Computed values

hybrid DFT (HSE06) gives Cd₃Zn₃SSe₅ (Cm) a computed minimum direct band gap of 1.960 eV.
MS-PBEl gives Mn₂PdAl₃ (P4/mmm) (NSP calculation) (remark: doubtful: it includes the strain energy of another functional's geometry) a total energy relative to the ferromagnetically initialized calculation of 544.7 meV per Mn atom.
rev-vdW-DF2 gives CaSnI4 (C2/m) a V/N of 40.5 Å³ per atom.
DFT (LDA) predicts that W₂MoVTe₈ (P3m1) ((0001) biaxial strain, ε = +1.5%) has a maximum local spin moment of 0.745 μ_B.
RPA@r2SCAN gives BaSrSc4O8 (F-43m) an E_f of -3.55 eV per atom.
SevenNet-0 (machine-learned potential) gives Sc₄BiSe₃ (Pmmm) a V/N of 22.6 Å³ per atom.
AM05 gives Sc₅HfLi₄ (P4/mmm) (remark: doubtful: it includes the strain energy of another functional's geometry) an E_f of 0.20 eV per atom.
DFT (r2SCAN) gives PbNbNO₂ (P4/mmm) (external pressure of 6 GPa) a V/N of 13.0 Å³ per atom.
mBEEF gives CdAsP (I2₁2₁2₁) a V/N of 24.2 Å³ per atom.
vdW-DF3-opt2 gives GaAlSTeSe (P1) (-1.5% biaxial strain in the (100) plane) a conduction-band effective mass of 0.26 m_0.
DFT (LDA) predicts that LiMgLa2Ru2Si4 (C222) has a N(E) within ~0.2 eV of E_F of 0.755 states/eV per atom.
HISS predicts that tin(IV) fluoride (C2/c) (external pressure of 2 GPa) (remark: doubtful) has a harmonic mean of the directional hole effective masses of 2.438 m_0.